Computed values

BEEF-vdW on rescaled rev-vdW-DF2 geometries run on atomic N overlayer on NbSi2(10-12) with Si termination, 9.8 at./nm² of N (remark: the same calculation in rev-vdW-DF2 missed its lab check on pure metals; the layer reconstructs the surface, and other reconstructions may be lower) finished: mean adsorption energy per N atom (N taken from gaseous NH3 minus 3/2 H2, negative if exothermic) = 0.13 eV
G0W0@ωB97X-D3(BJ)//ωB97X-D3(BJ) run on gaseous SnCl3(dmae), name: trichloro(2-dimethylaminoethoxo)tin finished: binding energy of occupied level 1 (counted from the highest, with levels of like energy grouped) = 10.6 eV
optB88-vdW//rev-vdW-DF2 run on AlCp adsorbed on Al-terminated NiAl(100) (remark: the same calculation in rev-vdW-DF2 missed its lab check on binding energies; an adsorbate's ring lies on the surface, and has nearly left its metal) finished: harmonic free energy of adsorption at 10 Pa (200 °C) = -1.28 eV, harmonic free energy of adsorption at 10 Pa (300 °C) = -0.99 eV, harmonic free energy of adsorption at 10 Pa (400 °C) = -0.70 eV
RPBE//rev-vdW-DF2 run on CH3 adsorbed on Si-terminated MnP-type RhSi(011) (axes b < a < c) precovered with 4.4 CH2CHCH2 per nm², supercell area of 1.58 nm² (remark: the same calculation in rev-vdW-DF2 missed its lab check on clean surfaces; the layer rearranges into a higher form than its reference, and a lower one may exist) finished: adsorption energy (negative if bound) = -1.48 eV, change in adsorption energy from the clean surface (positive if weaker) = 0.77 eV
binary-encounter-Bethe (BEB) theory on G0W0 levels//ωB97X-D3(BJ) run on gaseous RuCl2(CO)2, name: dicarbonyldichlororuthenium (remark: not checked against measurements) finished: total electron-impact ionization cross section at 70 eV = 17.9 Å², total electron-impact ionization cross section at 100 eV = 17.6 Å², total electron-impact ionization cross section at 200 eV = 14.3 Å², total electron-impact ionization cross section at 500 eV = 8.59 Å², total electron-impact ionization cross section at 1000 eV = 5.25 Å²
r2SCAN+rVV10//rev-vdW-DF2 run on reaction SiH3CH3* → CH3* + SiH3* on Si-terminated CoSi2(111) precovered with 3.4 (EtCp) per nm², supercell area of 1.49 nm² (remark: the same calculation in rev-vdW-DF2 missed its lab check on clean surfaces' barriers; the layer has a lower arrangement that the search missed; only an estimate, as no saddle converged) finished: activation barrier from the adsorbed reactant = 3.33 eV, energy of the transition state relative to the gas-phase reactant = 3.01 eV
hybrid DFT (HSE06) run on near-interface interstitial H atom in the Al2O3-on-Al0.25Ga0.75N(0001) stack, amorphous Al2O3 side of interface 1, 4.8 Å in, Al0.25Ga0.75N Ga face (0001), bonds to 1 O when q = +1, to 1 Al when q = -1 (remark: one site in one model; a metastable level; the H stays a proton, with its electrons on the stack's own atoms; this method missed its lab check; includes rebonding) finished: mass-weighted displacement ΔQ between the charge states (0/-1) = 9.0 amu^½ Å
RPBE on r2SCAN geometries run on Ag (Fm-3m), Cd impurity (remark: the same calculation in r2SCAN missed its lab check on differences between solutes) finished: equilibrium activation energy of diffusion by vacancies, from its most stable site = 1.11 eV
RPBE//rev-vdW-DF2 run on reaction Mo((CH3)3CN)2(HN(CH3)2)(NH)* → Mo((CH3)3CN)2(NH)* + HN(CH3)2* on Mo/N-terminated β-Mo2N(001) finished: activation barrier from the adsorbed reactant = 0.33 eV
r2SCAN on HSE06 geometries run on zinc-blende Si0.5Ge0.5, complex formed by H at an interstitial site and a Ga dopant on a Si site, an ordered alloy, charge -1, spin 1/2, about Cs symmetry, nucleus: Si with 4 Ge at 2.38 to 2.40 Å, 8.23 Å from the atom with the most spin (remark: this charge is never the stable one; probably depends on the cell's size) finished: net spin on the atom (in its Voronoi cell) = 0.012 electrons
harmonic transition-state theory on r2SCAN+rVV10//rev-vdW-DF2 run on reaction Hf(HN(CH3)2)(N(CH3)2)2N* → Hf(N(CH3)2)2N* + HN(CH3)2* on Hf/N-terminated HfN(100) (remark: the same calculation in rev-vdW-DF2 missed its lab check on barriers; no saddle, and the path may rise further) finished: log10 of the forward rate constant in s⁻¹ (200 °C) = 2.8, log10 of the forward rate constant in s⁻¹ (300 °C) = 4.9, log10 of the forward rate constant in s⁻¹ (400 °C) = 6.3, log10 of the backward rate constant in s⁻¹ (300 °C, per site at unit coverages) = 5.7
rev-vdW-DF2 run on Al(acac)(CH3) adsorbed on Al-terminated Ni2Al3(10-11), acac: acetylacetonate (remark: this method missed its lab check) finished: formation energy (against Al(s), CH4(g), H2O(g) and H2(g)) = 1.81 eV
DFT (r2SCAN) run on Al3Sc (Pm-3m), one Br atom captured by the Al monovacancy, Br with 4 Sc and 8 Al neighbors finished: Bader charge of Br = -0.96 e, Bader volume of Br = 23.4 Å³
r2SCAN+rVV10 run on alpha-cristobalite SiO2 (101) surface carrying 4.9 × 10¹⁴ single silanols/cm², band of the O-H stretch of weakly hydrogen-bonded OH bonded to Si (the higher in wavenumber of 2 such; one mode per cell) at the reacting site before the step O-HfI3* + NH3 → O-HfI2(NH2)* + HI (earlier: HfI4 binds at O-H and loses I as HI), 1.6 nm² surface cell finished: mean length of the stretching bonds = 0.963 Å, Cartesian force constant between the bond's two atoms (along the bond) = 49.4 eV/Å², hydrogen-bond length from H to O = 2.49 Å
optB86b-vdW on r2SCAN geometries run on HfC (Fm-3m), Sc diffusion via vacancies, at a Hf lattice site with a paired Hf vacancy, rich limits bounded by the pure elements or by spontaneously forming vacancies, no competing compounds included (remark: the same calculation in r2SCAN missed its lab check; a lower path may be missing; diffusion in real samples may be far faster) finished: activation energy of diffusion with equilibrium vacancies (Hf-rich) = 13.32 eV, activation energy of diffusion with equilibrium vacancies (C-rich) = 11.90 eV
TASK on r2SCAN+rVV10 geometries run on a shorted capacitor of tetragonal (P4mm) PbZr0.5Ti0.5O3 (001) between TiN(001) electrodes, 17 cation planes thick, ending in PbO, ordered alloy, rock-salt TiN strained to fit the film, abrupt single-domain model (remark: the same calculation in HSE06 missed its lab check; the electrode is strained by up to 5.5%; sensitive to spin; a band edge is near the Fermi level in r2SCAN+rVV10, so carriers may spill into the film; electrons in the film probably pin an interface's barrier) finished: electron barrier (interface that the polarization points away from) = 0.01 eV, electron barrier (interface that the polarization points toward) = 0.81 eV, hole barrier (interface that the polarization points away from) = 3.39 eV, hole barrier (interface that the polarization points toward) = 2.59 eV
LAK on r2SCAN geometries run on In-Zn-O in the amorphous phase (In:Zn at. ratio 1:1), Zn atom (bonded to 5 O at 1.99 to 2.36 Å), sample 5, generated by quenching, no defect introduced (remark: such values missed their lab check; a learned potential made the glass) finished: quadrupole coupling C_Q of ⁶⁷Zn = 20.8 MHz
HSE06 (partly with r2SCAN force constants) + T-matrix run on 4H-SiC (P63mc), O on C's site, 4H polytype, hexagonal (h) C site, charge +1, 1 unpaired electron (remark: not checked against measurements; the defect's scattering is probably a little low; a charged defect's resonance can depend on the cell's size; leaves out scattering by the defect's spin or reorientation; from a small supercell, whose images affect the defect strongly) finished: lowest resonant phonon-scattering frequency (sharp or broad, from the scattering phase shifts) = 6.4 THz
optB88-vdW//rev-vdW-DF2 run on surface reaction between MoF6* and BH2* giving MoF5* and BH2F* on molybdenum (111) (remark: this method puts whole depositions too far uphill) finished: reaction energy (each species adsorbed separately) = -1.59 eV
r2SCAN+rVV10 run on hydrogenated amorphous silicon, with 10% H (modelled as H12Si108), reaction Si-Si + CH3OH → Si-OCH3 + H-Si of one molecule with one Si-Si bond, at one 2.38 Å bond picked as typical, with the attacked Si bonded to 4 Si, and the leaving Si to 4 Si at angles of 96°, 110° and 131° to the bond (remark: this method missed its lab check on reaction energies; a learned potential made the glass; some cells of the glass have a lower form; the search may have missed a lower form) finished: reaction energy (from the free gas and the empty glass, negative if favourable) = 1.86 eV
LAK on r2SCAN geometries run on Ga-Zn-O in the amorphous phase (Ga:Zn at. ratio 5:1), O atom (neighbours Ga at 1.82 Å (which has 4 O), Ga at 1.91 Å (5 O), Ga at 1.95 Å (5 O); 3.56 Å from the defect) at an O vacancy holding one H (charge -1; as H on metal; the missing O was bonded to 3 Ga; nearest metals Ga at 1.8 Å, Ga at 1.8 Å, Ga at 2.5 Å, Ga at 3.4 Å and Ga at 3.7 Å) (remark: such values missed their lab check; a learned potential made the glass; metals trap two of the electrons) finished: quadrupole coupling C_Q of ¹⁷O = 4.78 MHz, field-gradient asymmetry η = 0.43
hybrid DFT (HSE06) run on missing oxygen atom with 2 added hydrogen atoms near the interface of o-Hf0.5Zr0.5O2(100) on a-SiO2, located 5.9 Å inside the orthorhombic Hf0.5Zr0.5O2 layer from interface 1 (remark: one site in one model; this method missed its lab check) finished: isotropic Zr-91 hyperfine coupling of the atom with the most spin (charge state -1) = 25.1 MHz
DFT (r2SCAN) run on Si (Fd-3m), F_i at the core of the undissociated 60° dislocation, Burgers vector 1/2⟨110⟩, line along ⟨110⟩, glide plane (111), core structure: glide set, with a 5/7 ring and its core atoms paired along the line, one defect per 15.4 Å of line (remark: this method missed its lab check) finished: binding energy to the dislocation (positive if they attract, charge -1) = 1.42 eV
r2SCAN+rVV10 run on bare Cu(110), band of the rock of CH3 bonded to N (mixed with the antisymmetric N-C stretch of CH3 bonded to N; the 4th highest in wavenumber of 4 such; one mode per cell) at the reacting site after the step SiMe3(NMe2) → SiMe3* + NMe2*, 1.1 nm² cell (remark: such values missed their lab check in r2SCAN+rVV10; the product may have lower forms) finished: harmonic wavenumber = 1040 cm-1, harmonic wavenumber with D in place of H = 815 cm-1
r2SCAN+rVV10 run on tetragonal P42/nmc Hf0.5Zr0.5O2 co-doped with Sc on 6.25% of cation sites and H on 3.12% of anion sites, fully relaxed, single Hf15Zr15Sc2O62H2 SQS (remark: not checked against measurements) finished: Hill bulk modulus = 179 GPa, Hill shear modulus = 66 GPa
r2SCAN+rVV10 run on freestanding GaN thin film with (0001) orientation and 6 cation layers derived from the wurtzite structure (P63mc), 2×2 supercell, 2 OH⁻ adsorbed on the positive surface and as many H⁺ on the negative surface per 35 Å² cell (remark: not checked against measurements) finished: effective coordination number in cation layer 1 (counted from the polarization's positive face) = 4.1, effective coordination number in cation layer 2 (counted from the polarization's positive face) = 3.8, effective coordination number in cation layer 3 (counted from the polarization's positive face) = 3.9, effective coordination number in cation layer 4 (counted from the polarization's positive face) = 3.9, effective coordination number in cation layer 5 (counted from the polarization's positive face) = 3.9, effective coordination number in cation layer 6 (counted from the polarization's positive face) = 3.8
DFT (LDA) run on polar Pca2₁ phase of HfO2 with 6.25 cat.% Sn, epitaxially strained to the (111) plane of the polar phase at +2% biaxial strain, in its own lowest-energy orientation, single Hf30Sn2O64 SQS (remark: not checked against measurements) finished: shortest edge of the pseudocubic cell = 5.015 Å, middle edge of the pseudocubic cell = 5.030 Å, longest edge of the pseudocubic cell = 5.239 Å
PBE0-D3(BJ)/SMD//B3LYP-D4 with no outer waters run on aqueous conversion of [Bi(H2PO4)2(H2O)4]⁺ (distorted pentagonal pyramidal, singlet, ligand bound by 2 phosphoryl O, protonated at phosphoryl O ×4) to [Bi(H2PO4)2(H2O)5]⁺ (pentagonal bipyramidal, singlet, ligand bound by 2 phosphoryl O, protonated at phosphoryl O ×4), balanced by liquid water; ligand, in any protonation state: phosphate (remark: not checked against measurements) finished: standard Gibbs energy change at 25 °C = 12.4 kJ/mol
DLPNO-CCSD(T)/CBS//B3LYP-D4 plus ωB97M-V/SMD solvation run on the aqueous cleavage of the Ge-O bond of Ge(OH)3-OSiH3 (a cluster model of SiGe's oxide) by F⁻, 1 further explicit water, etchant at 1 mol/L, associative path (remark: this method missed its lab check; with so few waters the barrier may be far off) finished: Gibbs energy barrier at 25 °C (largest rise from the reactants or any minimum reached first) = 52.5 kJ/mol, log10 of the Eyring rate per bond in s⁻¹ (25 °C, 1 mol/L of etchant) = 3.6
HSE06 + transition-state theory with r2SCAN prefactors run on an interstitial O2 molecule in amorphous In-Ga oxide (In:Ga = 1:1), mean over sites beside voids (remark: a learned potential made the glass; not checked against measurements; only 4 of 8 sites gave a value; it may sooner change its charge at most sites; a lower hop is often missed; one hop doesn't show how mobile it is) finished: log10 of the lowest-barrier hop's rate per second (charge 0, O2 moves to another place, at 100 °C) = -22.9, log10 of the lowest-barrier hop's rate per second (charge 0, O2 moves to another place, at 250 °C) = -12.8, log10 of the lowest-barrier hop's rate per second (charge 0, O2 moves to another place, at 400 °C) = -7.3
r2SCAN+rVV10 run on zinc blende ZnO co-doped with 4.17% Na and 4.17% Ga on the cation sites, fully relaxed, single Zn44Na2Ga2O48 SQS finished: mean Bader charge of Zn = 1.28 e, mean Bader charge of Ga = 1.90 e, mean Bader charge of Na = 0.85 e, mean Bader charge of O = -1.29 e
PBEsol on HSE06 geometries run on diamond (C), complex formed by a substitutional Sn atom and a substitutional Mg atom, charge +2, spin 1, about C3v symmetry, nucleus: C with 3 C at 1.49 to 1.62 Å, 1 Mg at 1.87 Å and 1 Sn at 2.29 Å, 3.1 Å from the atom with the most spin, mean of 3 alike (remark: probably depends on the cell's size) finished: isotropic ¹³C hyperfine coupling a = 14.6 MHz, axial ¹³C hyperfine coupling b (A∥ = a + 2b) = 8.41 MHz, net spin on the atom (in its Voronoi cell) = 0.139 electrons